Simulation summary

* Te7Se2 (P1): GGA-PBE formation energy from the elements 0.00 eV per atom
* CaTiN2 (I-42d): TPSS (remark: doubtful: it includes the strain energy of another functional's geometry) formation energy from the elements -1.35 eV per atom
* AgBiMo2O8 (I-4): r²SCAN (remark: doubtful: it includes the strain energy of another functional's geometry) formation energy from the elements -1.82 eV per atom
* TlTiPSe5 (C2/m): GGA-PBEsol (remark: doubtful: it includes the strain energy of another functional's geometry) formation energy from the elements -0.52 eV per atom